Calculated properties

ZrO2 (polar orthorhombic Pca2₁) doped with Na on 6.25% of the cation sublattice and charge-balanced by vacancies on 4.69% of O sites, σ = 0, Zr30Na2O61 SQS (one configuration), homogeneous P reversal through P4_2/nmc; HSE06 on r2SCAN+rVV10 geometries (remark: not checked against measurements; the tetragonal structure is distorted; the reversed state isn't stable); barrier toward the tetragonal phase 19.5 meV per formula unit
ZrO2 (polar orthorhombic Pca2₁) doped with Ga on 6.25% of the cation sublattice and charge-balanced by vacancies on 1.56% of O sites, (001)-oriented film at +1% epitaxial strain, biaxial, one Zr30Ga2O63 special quasirandom structure, uniform switching through the t-phase; r2SCAN+rVV10 (remark: not checked against measurements; the reversed state isn't stable); barrier toward the tetragonal phase 10.7 meV per formula unit